Simulation summary

Formula & Symmetry & Case & Method & Remark & Result & lab value \\
\hline
ordered Hf$_{0.5}$Ti$_{0.5}$S$_2$ & P2/m & freestanding sheet, 2-layer slab & HSE06 hybrid DFT & - & calculated min. direct gap 1.078 eV & - \\
TiHfPbSrO$_6$ & I-4 & - & mBJ & doubtful & hole effective mass (harmonic mean over directions) 1.237 mₑ & - \\
Ga$_2$InPSb$_2$ & Cm & - & r2SCAN meta-GGA & - & volume 28 Å³ per atom & - \\
NiPtSi$_2$ & P4mm & (110) face, film 6.9 angstroms in thickness & revPBE & - & near-Fermi-level density of states (DOS, window half-width ≈ 0.2 eV) 0.276 states/eV per atom & - \\
TiS & P-6m2 & (11-20) surface, 9.7 Å film & GGA-PBE & doubtful: it includes the strain energy of another functional's geometry & E$_{surf}$ 1.7 J m⁻² & - \\
AgCo & P4/nmm & (110) face, film 7.7 angstroms in thickness & GGA-PBEsol & - & average nearest-neighbor distance 2.463 Å; extent of the slab's atomic coordinates along the surface normal 6.086 Å; shortest interatomic distance d$_{min}$ 2.248 Å & - \\
AlGaY$_2$N$_4$ & Cm & (010) face, film 8.7 angstroms in thickness & r2SCAN meta-GGA & - & calculated min. direct gap 1.856 eV & - \\
Sn$_3$Cd$_2$O$_8$ & C2/m & (100) face, film 10.6 angstroms in thickness & GGA-PBE & - & E$_{surf}$ 0.4 J m⁻² & - \\
InSbTe$_3$ & R3m & freestanding sheet, 3-layer slab & PBE+D3(BJ) & - & average nearest-neighbor distance 2.981 Å; thickness excluding van der Waals radii 26.72 Å; average interlayer spacing 9.806 Å & - \\
CoPdNi & P3m1 & - & GGA-PBEsol & - & cell parameter a 2.591 Å; c-axis length 6.202 Å; ρ$_{calc}$ 10.32 g/cm^3; average nearest-neighbor distance 2.470 Å; shortest interatomic distance d$_{min}$ 2.410 Å & - \\
cubic aluminum arsenide & - & - & GGA-PBEsol & - & cell parameter a 5.679 Å; ρ$_{calc}$ 3.695 g/cm^3; average nearest-neighbor distance 2.459 Å; mean bond length at the As site for 4-fold coordination 2.459 Å & a = 5.66 Å (cubic, single crystal, 300 K), density = 3.729 g/cm³ (300 K) \\
ordered Mg$_{0.5}$Zn$_{0.5}$O & R3m & neutral native oxygen interstitial, 28-atom supercell, referenced to the pure elements & MACE-MPA-0 (machine-learned potential) & - & ΔE$_f$ 1.2 eV & - \\
CdSr$_3$F$_8$ & Pm-3m & - & GGA-PBEsol & - & volume 15 Å³ per atom & - \\
RuO2 & Pa-3 & Cl substituting for O, 1 in 16 & GGA-PBEsol & - & substitution energy 2.8 eV & - \\
BP (boron phosphide) & P6$_3$/mmc & freestanding sheet, 3-layer slab & rev-vdW-DF2 & - & valence band maximum below the vacuum level 5.3 eV & - \\
fluorite-type Al2Cu & Fm-3m & - & r2SCAN meta-GGA & - & near-Fermi-level density of states (DOS, window half-width ≈ 0.4 eV) 0.262 states/eV per atom & - \\
CSi$_5$ & P3m1 & neutral silicon-site vacancy (site 5 of 5), supercell of 24 atoms, under silicon-rich conditions & rev-vdW-DF2 & - & ΔE$_f$ 2.6 eV & - \\
ordered Zr$_{0.4}$Ti$_{0.6}$N & C2/m & neutral zirconium on the titanium site (site 1 of 2), 30 atoms per supercell & GGA-PBEsol & - & near-Fermi-level density of states (DOS, window half-width ≈ 0.4 eV) 0.389 states/eV per atom & - \\
TiCuAl & P3m1 & neutral Cu-on-Ti antisite, 27-atom cell, from the pure elements & GGA-PBEsol & doubtful: it includes the strain energy of another functional's geometry & ΔE$_f$ 0.2 eV & - \\
In$_3$PAs$_2$ & P3m1 & - & GGA-PBEsol & - & volume 27 Å³ per atom & - \\
Ti$_3$CN$_2$ & P-3m1 & titanium-site zirconium (next to 6 N), 1/12 substitution & GGA-PBE & - & substitution energy 0.3 eV & - \\
WZrGe$_2$Si$_2$ & Amm2 & (010) face, film 4.8 angstroms in thickness & r2SCAN+D3(BJ) & - & near-Fermi-level density of states (DOS, window half-width ≈ 0.2 eV) 0.619 states/eV per atom & - \\
ZrMoSe4 & Cm & sheet, 1 layer & GGA-PBE & - & vacuum work function 5.6 eV & - \\
SnPtSSe3 & Pm & sheet, 2 layers & DFT-LDA & doubtful & valence band maximum below the vacuum level 5.4 eV & - \\